## ordered Mg₀.₄Zn₀.₆Se₀.₈Te₀.₂ [R3m], uniaxial [11̄00] strain of -2.4%
SevenNet-l3i5 (machine-learned potential) results
remark: without LO-TO splitting
top zone-centre optical mode: 300 cm-1